crystal & space group & system & functional & remark & result \\
\hline
a shorted capacitor of polar (Pca21) Hf0.5Zr0.5O2 (001) between Ti-ended TiN(111) electrodes & - & 8 cation planes thick, ordered alloy, rock-salt TiN strained to fit the film, abrupt single-domain model, polarization counted from cubic fluorite, polarized from bottom to top, with one added O atom between cation planes 2 and 3 from the bottom, one per 79 Å², neutral cell & LDA on r²SCAN+rVV10 geometries & not checked against measurements; the film became distorted at an interface & incorporation energy of the added O relative to O$_{2}$ at 0 K, uncorrected -3.23 eV \\
the aqueous equilibrium [La(C6H5O7)(H2O)6] ⇌ [La(C6H5O7)(OH)(H2O)5]⁻ + H⁺ & - & ligand, in any protonation state: citrate & r²SCAN-D4/SMD//B3LYP-D4 with no outer waters and a literature proton hydration energy & the same calculation in ωB97M-V/SMD missed its lab check; the method's mean absolute error on like measurements is 4.0 log units & pKa (25 °C) 13.8 \\
Si2Cl6 adsorbed on Si-terminated tetragonal MoSi2(112) precovered with 3.0 (Cp) per nm² & - & simulation cell of 1.65 nm² in the surface plane & r²SCAN+rVV10//rev-vdW-DF2 & the same calculation in rev-vdW-DF2 missed its lab check on clean surfaces; the search may have missed a lower arrangement of the layer & adsorption energy (negative values indicate binding) -0.63 eV \\
reactant complex of the gas-phase protolysis Sc(acac)3 + HI → Sc(acac)2I + Hacac & - & singlet; Hacac: acetylacetone (enol), acac: acetylacetonate & PW6B95-D3(BJ)//ωB97X-D3(BJ) & not checked against measurements & enthalpy relative to the separated reactants at 298 K -15.1 kJ mol⁻¹ \\
monoclinic HfO2 & P21/c & F on O's site next to Lu on Hf's site, charge +1, spin 1/2, on the O site with 3 Hf at a mean 2.08 Å, about C1 symmetry, nucleus: Hf with 7 O at 2.06 to 2.18 Å, 2.13 Å from the atom with the most spin & DD-PBE0 on HSE06 geometries & the isotropic part lacks core polarization & A$_{iso}$(¹⁷⁷Hf) -20.1 MHz; dipolar ¹⁷⁷Hf hyperfine coupling constant T (A∥ = a$_{iso}$ + 2T) 0.83 MHz \\
zinc-blende CdS & - & interstitial platinum atom, atoms exchanged with reservoirs of the pure elements & r²SCAN with HSE06 band edges & a lower state may be missing; not checked against measurements & defect formation energy at mid-gap 1.70 eV; thermodynamically stable charge state at E$_{F}$ = E$_{VBM}$ + E$_{g}$/2 0.00 e \\
ordered Hf$_{0.5}$Zr$_{0.5}$O$_{2}$ & No. 7 & substitutional yttrium impurity at the hafnium site complexed with a substitutional lanthanum impurity at the zirconium site, polar orthorhombic phase, Hf and Zr in alternate (001) planes, charge -1, spin 1/2, about C1 symmetry, nucleus: O with 1 Zr at 2.10 Å, 2 Hf at 2.12 to 2.28 Å and 1 La at 2.45 Å, 4.7 Å from the atom with the most spin & r²SCAN on HSE06 geometries & this charge is never the stable one; in a test radical the isotropic part was over 25% off the all-electron value & ¹⁷O isotropic hyperfine coupling constant -4.22 MHz; ¹⁷O anisotropic hfi parameter (A∥ − a)/2 -3.87 MHz \\
amorphous SiO$_{2}$ surface with 4.1 OH groups per nm² & - & gain peak (mostly the bend of OH bonded to Si; the higher in wavenumber of 2 such) in the infrared difference spectrum (after less before, reacting groups only, field normal to the surface, 20 cm-1 line width) of the step O-H* + SiMe3(NC4H8) → O-SiMe2(NC4H8)* + CH4, lateral cell size 1.5 nm² & r²SCAN+rVV10 & such values missed their lab check in r2SCAN+rVV10; one small patch, and a learned potential made the glass; the product may have lower forms & harm. freq. 1261 1/cm \\
elementary step (CH3)2NNH2* → CH3N(CH2)NH2* + H* on (CH3)3CN-covered Mo(110) with 2.9 preadsorbed (CH3)3CN per nm² & - & A = 1.75 nm² & r²SCAN+rVV10//rev-vdW-DF2 & the same calculation in rev-vdW-DF2 missed its lab check on clean surfaces' barriers; any barrier to entering the layer is left out & E$_{a}$,app (from the gas-phase reactant) -0.27 eV \\
amorphous Ga-Zn-O with Ga:Zn = 5:1 & - & Ga atom (with a share of the trapped electrons; neighbours O at 1.89, 1.90, 1.95 and 2.10 Å; nearest metal Ga at 2.38 Å; 1.45 Å from the defect) at an O vacancy with one H 3.9 Å away (charge -1; as H on metal; the missing O was bonded to 2 Ga and 2 Zn; the metals nearest to the vacant site are Ga at 1.4 Å, Ga at 1.7 Å, Ga at 2.1 Å, Ga at 3.0 Å and Ga at 3.6 Å) & LAK ΔSCF on r²SCAN geometries & not checked against measurements; a learned potential made the glass; metals trap two of the electrons; without the cell's charged background, about 0.2 eV higher per unit of positive charge & E$_{B}$(Ga 2p) − ⟨E$_{B}$(Ga 2p, defect-free film)⟩ -0.88 eV \\
Zn-Si co-doped wurtzite GaN with 8.33% Zn and 8.33% Si on the cation sites & - & 0% biaxially strained (0001) film, disorder represented by a single Ga$_{40}$Zn$_{4}$Si$_{4}$N$_{48}$ SQS, concerted polarization flip through the flat-layered hexagonal structure & r²SCAN+rVV10 & this method missed its lab check; real films switch at far lower fields & theoretical intrinsic coercivity from the steepest slope of the polarization-reversal path, forward 45.0 MV/cm; E$_{c}$ (intrinsic, max. path slope, backward) 44.6 MV/cm \\
P substituting for Si at the coincidence interface of C54 TiSi2(001) with Ta-terminated WC-type TaN(0001) & - & one solute atom per 1.38 nm², matched at 7:19 surface cells, rotated by 4.2°, TaN strained by -1.2% and -1.8%, with a the shortest axis and c the longest & RPBE & not checked against measurements; an idealized interface, with no sites tried inside the TaN & E$_{seg}$,min (from a substitutional site in bulk TiSi$_{2}$, negative if bound) -0.66 eV \\
I loss from SiH$_{2}$I$_{2}$* to give SiH$_{2}$I* and I* on the Si-terminated (112) facet of tetragonal-phase WSi$_{2}$ already carrying 12.9 O adatoms per nm² & - & simulation cell of 1.24 nm² in the surface plane & RPBE//rev-vdW-DF2 & the surface itself rearranges; may include a further rebuilding of the surface; only an estimate, as no saddle converged & reverse reaction barrier with respect to separately adsorbed products 1.63 eV; E$_{a}$,app (from the gas-phase reactant) 2.14 eV \\
polar Pca2₁ Hf$_{0.5}$Zr$_{0.5}$O$_{2}$ containing Mg on 6.25% of cation sites together with compensating O-site vacancies on 3.12% of O sites & - & (001) film under +2% biaxial strain, one quasirandom Hf$_{15}$Zr$_{15}$Mg$_{2}$O$_{62}$ supercell, lowest of the unconstrained polarization-reversal paths found, 32 f.u. reversed & r²SCAN+rVV10 & - & V/N$_{cation}$ at the transition state 34.51 Å3; calculated E$_{gap}$ (at the transition state) 4.58 eV \\
a-In–Ga–Zn–O with cation ratio In:Ga:Zn = 3:1:1 & - & O atom (bonded to 1 In and 3 Zn; 3.29 Å from the defect) at an O vacancy holding one H (charge -1; as H on metal; the missing O was bonded to 2 In and 2 Zn; nearest metals Zn at 1.8 Å, Zn at 1.9 Å, In at 2.1 Å, In at 2.6 Å and Zn at 3.7 Å) & HSE06 on r²SCAN geometries & such values missed their lab check; a learned potential made the glass; it may ionize in a larger cell; metals trap two of the electrons, and in HSE06 such forms are almost never as stable as charge +1 & ¹⁷O NMR quadrupolar coupling parameter C_Q 1.15 MHz \\
GaAs & - & interstitial hydrogen atom complexed with a substitutional magnesium impurity at the gallium site, charge -1, spin 1/2, about Cs symmetry, nucleus: As with 3 Ga at 2.41 to 2.42 Å, 1 H at 2.55 Å and 1 Mg at 2.55 Å, 2.55 Å from the atom with the most spin & HSE06 & this charge is never the stable one; not fully relaxed; the isotropic part lacks core polarization; in a test radical the isotropic part was over 25% off the all-electron value & ⁷⁵As principal hyperfine coupling constant of smallest magnitude 137 MHz; principal HFCC A(⁷⁵As), intermediate in magnitude 146 MHz; largest-magnitude principal value of the ⁷⁵As hyperfine tensor 152 MHz \\
insertion W(CH$_{3}$)$_{6}$(g) + SiCl$_{2}$(g) → W(SiCl$_{2}$CH$_{3}$)(CH$_{3}$)$_{5}$(g) & - & - & ωB97X-D3(BJ) & - & d(W–C) of the broken bond in the product 4.00 Å; residual W···C Mayer bond order in the product after cleavage of that bond 0.00; newly formed W–Si bond distance in the product 2.49 Å; MBO(W–Si) for the new bond in the product 0.93; newly formed Si–C bond distance in the product 1.87 Å; MBO(Si–C) for the new bond in the product 1.18 \\
lanthanum and molybdenum co-doped tetragonal-phase Hf$_{0.5}$Zr$_{0.5}$O$_{2}$ (P42/nmc), at 12.5% and 6.25% of cation sites, respectively & - & zero pressure, one Hf$_{13}$Zr$_{13}$La$_{4}$Mo$_{2}$O$_{64}$ SQS & r²SCAN+rVV10 & the tetragonal cell is distorted, and is tetragonal only on average & V per cation 35.22 Å3 \\
CaSi & No. 63 & calcium vacancy complexed with an interstitial carbon atom, in a hole beside the vacant site & PBEsol & not checked against measurements & formation energy relative to that of another arrangement of the same pair -0.18 eV; relative formation energy of C (most stable site = 0) under extreme Ca-rich conditions, at which a native defect forms at no energy cost 4.40 eV; relative formation energy of C (most stable site = 0) under extreme Si-rich conditions, at which a native defect forms at no energy cost 0.58 eV; defect formation energy relative to the lowest-energy C site, with chemical potentials halfway between their extremes 1.86 eV \\
a 4-layer stack of WSe2 in AbA BaB AcA CaC stacking & - & sites lettered from the bottom, anions in capitals & optB86b-vdW & not checked against measurements; sensitive to the choice of valence shells & interlayer E$_{bind}$ (per interface) 25.20 meV/Å² \\
Ge(111) with a monolayer of H (one on each outermost Ge atom) & - & etch step (*Ge)SiCl3 + HF(g) + H2O(g) → *GeH + H2O(g) + SiCl3F(g) (HF breaking the last Si-Ge back bond, with H2O as the proton's relay), periodic slab with a lateral area of 1.25 nm² & r²SCAN+rVV10 & not checked against measurements & E$_{coads}$ (both molecules before reaction, negative when bound) -0.82 eV; E(separated products) − E(separated reactants) -0.87 eV; ΔE$_{rxn}$ from isolated reactants to adsorbed products (before desorption) -1.27 eV; combined desorption energy of the two volatile products 0.40 eV \\
second TS in the aqueous Al-N bond-breaking reaction between HF and the Al(OH)F(H$_{2}$O)-NHAl(OH)$_{2}$(H$_{2}$O) cluster model of AlN & - & 3 further explicit waters, etchant at 1 mol/L, a path on which the metal first binds the new group; at this point: Al-N breaks & ωB97M-V/SMD//B3LYP-D4 & - & Al-N Wiberg bond order (bond to the leaving group) 0.05; IAO atomic charge at the Al centre 1.57 e; leaving N atom charge (IAO) -1.10 e \\
amorphous HfO2 on amorphous In2O3 & - & N on O's site with added H (charge +6; 4.6 Å into the amorphous In2O3 from the interface; nearest its centre are O at 1.5 Å, H at 1.7 Å and N at 1.7 Å) in a stack & PBEsol on HSE06 geometries & atoms' shifts narrowly missed their lab check; one small model of the interface; includes a wider rearrangement of the stack; an unsure alignment; atoms move off their sites & initial-state contribution to the defect-induced O 1s binding-energy shift of an atom 2.6 Å from the defect's center 0.44 eV; initial-state contribution to the defect-induced In 3d binding-energy shift of an atom 2.7 Å from the defect's center 0.64 eV; initial-state contribution to the defect-induced In 3d binding-energy shift of an atom 2.9 Å from the defect's center 0.58 eV; initial-state contribution to the defect-induced In 3d binding-energy shift of an atom 3.1 Å from the defect's center 0.08 eV; initial-state contribution to the defect-induced In 3d binding-energy shift of an atom 3.2 Å from the defect's center 0.24 eV; initial-state contribution to the defect-induced In 3d binding-energy shift of an atom 3.3 Å from the defect's center 0.28 eV \\
subsurface N interstitial in Si-terminated RhSi(011) with the MnP structure & - & axes b < a < c, N adlayer of 10.1 atoms/nm² (8 per cell), minimum-energy site at depth 2.15–4.3 Å for the most weakly bound atom, with the rest left on the surface & rev-vdW-DF2 & a whole plane shifted sideways, so it may depend on the slab's size; metastable, as a structure with a displaced host atom lies lower & height h of N above the top atoms of the bare surface -3.88 Å; minimum N–Si interatomic distance 1.77 Å; minimum N–Rh interatomic distance 1.99 Å; d(N–N) to the nearest other atom of the adlayer 4.47 Å; atoms-in-molecules (AIM) charge of nitrogen -2.00 e \\